Computed values

* V12SnGe3 in Pmmm, Al substituting for Ge (site 2 of 2), 1 in 6: HSE06 hybrid DFT (remark: doubtful: the cell isn't fully relaxed) substitution energy 0.91 eV
* MgLa2Y in I-4m2, (100) surface, 7.4 Å film: r2SCAN meta-GGA mean distance to the nearest neighbour 3.333 Å, distance between the film's outermost nuclei 4.804 Å, shortest distance between two atoms 3.189 Å